clean Rh(111) surface, surface Rh atom (bonded to 9 Rh, and to F of the adsorbate; level with the adsorbate-free surface's top heavy atom; one of 7 alike) beside the adsorbed product of the step MoF6 → MoF5* + F*, surface coverage 1.01 nm⁻² by r2SCAN on r2SCAN+rVV10 geometries (remark: the product may have lower forms) → ground-state Bader charge of Rh 0.10 e, Q_Bader of Rh (final state, incl. core-hole charge) -0.03 e, difference between the highest and lowest initial-state Rh 3d5/2 shifts of like atoms 0.11 eV